formula; symmetry; case; functional; E_vac − E_F [eV]
FePt2Ni; #119; (100) surface plane, 9.3 Å film; AM05; 4.79
La3Fe2N3P2; I4/mmm; (100) surface, 7.5 Å film; PBEsol; 2.90